DFT results

r²SCAN ΔSCF on r²SCAN+rVV10 geometries gives a C atom (in C14H17Ru; bonded to 3 C and Ru; C-C 1.43 to 1.50 Å, C-Ru 2.17 Å) of the adsorbed product of the step Ru(EtCp)2 → C14H17Ru* + H* (Ru(EtCp)2 dissociates at a C-H bond of an ethyl's CH3) on uncovered (0001) face of ruthenium (adsorbed at an areal density of 0.99/nm²) (remark: not checked against measurements; the product may have lower forms) an initial-state part of the C 1s shift (relative to C bonded to 3 C and Ru in gaseous Ru(EtCp)2, after adding the adsorbate-free surface's work function) of 2.21 eV.
r²SCAN ΔSCF on r²SCAN+rVV10 geometries gives a C atom (in C2H3O2; bonded to 2 O and C) of reacted acetic acid (split into C2H3O2 (on Hf) and H (on O)) on hydroxylated monoclinic HfO2(001), with 7.6 bridging OH per nm² (coverage 0.95 per nm²) (remark: not checked against measurements; other products may be lower) an initial-state C 1s CLS vs. C with 2 O and one C as nearest neighbors in AcOH vapor of 0.08 eV.
r²SCAN ΔSCF on r²SCAN+rVV10 geometries predicts that a C atom (bonded to H, 2 C and Ru; C-C 1.42 to 1.43 Å, C-Ru 2.22 Å; one of 3 alike) of intact adsorbed Ru(EtCp)2 on clean RuAl(110) (adsorbed at an areal density of 1.00/nm²) (remark: not checked against measurements; partly dissociated, with a bond stretched by over 18%; at best metastable, as a reacted form is lower) has an initial-state part of the C 1s shift (relative to C bonded to H, 2 C and Ru in gaseous Ru(EtCp)2, 1.43, 1.43 and 2.18 Å from its heavy neighbours, after adding the adsorbate-free surface's work function) of 1.85 eV.
r²SCAN ΔSCF gives a complex of C substituting for Al and Cl substituting for O in alpha-Al$_2$O$_3$ (charge +2, atom: C with 3 O at 1.29 to 1.30 Å, part of the defect) (remark: such values missed their lab check) an initial-state contribution to the C 1s core-level shift relative to substitutional C on the Al site in charge state +1 of 0.12 eV.
r²SCAN ΔSCF on r²SCAN+rVV10 geometries gives a C atom (bonded to 3 H and S) of intact adsorbed MeSH on bare Si(100), with buckled dimers (p(2×2)) (coverage 0.85 per nm²) (remark: not checked against measurements; at best metastable, as a reacted form is lower) an initial-state part of the C 1s shift (relative to C bonded to 3 H and S in gaseous MeSH) of 1.50 eV.
PBEsol ΔSCF on HSE06 geometries gives a C atom (bonded to 4 Si at 1.90 to 1.96 Å; 1.9 Å from the defect's centre; 1.2 Å into the 4H-SiC from the interface at the Si face (0001) of 4H-SiC) at a Si dangling bond (backed by three C) (charge 0; spin moment 1 μB; 0.7 Å into the 4H-SiC from the interface at the Si face (0001) of 4H-SiC) in a stack of SiO2 on the polar faces of 4H-SiC (model 3) (remark: atoms' shifts narrowly missed their lab check; one small model of the interface) an initial-state contribution to the C 1s core-level shift relative to the mean line position inside defect-free 4H-SiC of 0.45 eV and a final-state term of ΔBE(C 1s) vs. avg. BE inside defect-free 4H-SiC of -0.03 eV.
r²SCAN ΔSCF on r²SCAN+rVV10 geometries gives a C atom (in C6H18N3Si; bonded to 3 H and N; one of 6 alike) of reacted SiH(NMe2)3 (split into C6H18N3Si (on Al and Ni) and H (on Ni)) on clean NiAl(110) (adsorbed at an areal density of 1.08/nm²) (remark: not checked against measurements; other products may be lower) an initial-state part of the C 1s shift (relative to C bonded to 3 H and N in gaseous SiH(NMe2)3, after adding the adsorbate-free surface's work function) of 1.67 eV.
r²SCAN ΔSCF on r²SCAN+rVV10 geometries gives a C atom (bonded to H, O and 2 C) of intact adsorbed iPrOH on clean TiN(100) (adsorbed at an areal density of 0.86/nm²) (remark: not checked against measurements) an initial-state part of the C 1s shift (relative to C bonded to H, O and 2 C in gaseous iPrOH, after adding the adsorbate-free surface's work function) of 0.60 eV.
r²SCAN ΔSCF gives a complex of a native C interstitial and H at an interstitial site in C (Fd-3m) (charge -1, atom: C with 1 H at 1.01 Å and 3 C at 1.31 to 1.44 Å, part of the defect) (remark: such values missed their lab check) an initial-state C 1s binding-energy shift with respect to the pristine crystal of -4.16 eV and a final-state term of the C 1s CLS (referenced to the defect-free bulk) of 0.30 eV.
r²SCAN ΔSCF on r²SCAN+rVV10 geometries gives a C atom (in C2H6N; bonded to 3 H and N) of the adsorbed product of the step SiMe3(NMe2) → SiMe3* + NMe2* on adsorbate-free hexagonal La$_2$O$_3$(0001) (adsorbed at an areal density of 0.83/nm²) (remark: not checked against measurements; the product may have lower forms) an initial-state contribution to the C 1s core-level shift relative to C bonded to 3 H and N in gas-phase SiMe3(NMe2) of -0.13 eV.
r²SCAN ΔSCF on r²SCAN+rVV10 geometries gives a C atom (bonded to H, 2 C and Zr; one of 5 alike) of intact adsorbed ZrCp(NMe2)3 on half-monolayer (2×1) phase of O in triply coordinated sites on Mo(110) (adsorbed at an areal density of 0.89/nm²) (remark: not checked against measurements; at best metastable, as a reacted form is lower) an initial-state part of the C 1s shift (relative to C bonded to H, 2 C and Zr in gaseous ZrCp(NMe2)3, after adding the adsorbate-free surface's work function) of 1.64 eV.
r²SCAN ΔSCF gives interstitial C next to interstitial H in 4H-SiC (P63mc) (4H polytype, charge -1, on the C site with 4 Si at 1.88 to 1.90 Å, atom: C with 1 H at 1.09 Å, 1 C at 1.47 Å and 2 Si at 1.72 to 1.84 Å, part of the defect) (remark: such values missed their lab check) an initial-state contribution to the C 1s core-level shift relative to the average over C sites in the perfect crystal of -1.15 eV and a final-state term of the C 1s CLS (referenced to the mean of all C sites in the defect-free bulk) of 0.07 eV.
r²SCAN ΔSCF on r²SCAN+rVV10 geometries predicts that a C atom (bonded to 3 H and C) of intact adsorbed EtCOOH on bare CoSi2(111), ending in a Si-Co-Si trilayer (coverage 0.91 per nm²) (remark: not checked against measurements; at best metastable, as a reacted form is lower) has an initial-state part of the C 1s shift (relative to C bonded to 3 H and C in gaseous EtCOOH, after adding the adsorbate-free surface's work function) of 1.46 eV.
r²SCAN ΔSCF on r²SCAN+rVV10 geometries gives a C atom (in CHO2; bonded to H and 2 O) of reacted HCOOH (split into CHO2 (on Si) and H (on O)) on dehydrated a-SiO$_2$ surface carrying free OH groups (1.4 per nm²) alongside strained, exposed Si atoms (adsorbed at an areal density of 0.69/nm²) (remark: not checked against measurements; one small patch, and a learned potential made the glass; the surface is metastable, as it has a lower form; other products may be lower) an initial-state part of the C 1s shift (relative to C bonded to H and 2 O in gaseous HCOOH) of 1.02 eV.
r²SCAN ΔSCF on r²SCAN+rVV10 geometries predicts that a C atom (bonded to 3 H and Si; one of 3 alike) of intact adsorbed SiMe3(NMe2) on uncovered (111) face of copper (adsorbed at an areal density of 1.14/nm²) (remark: not checked against measurements) has an initial-state contribution to the C 1s core-level shift relative to C bonded to 3 H and Si in gas-phase SiMe3(NMe2), with the work function of the adsorbate-free surface added of 1.35 eV.